First-principles data

- tetragonal In₂Zn₅Cu₄Ca in P4/mbm, (100) face: r2SCAN meta-GGA work function 3.70 eV